We ran mBEEF on ordered Ge0.25Si0.75 (P3m1) ((0001) plane strained biaxially by +1.2%) and found that its E_strain is 4.204 meV/atom and its average in-plane stress (tensile positive) is 2.780 GPa.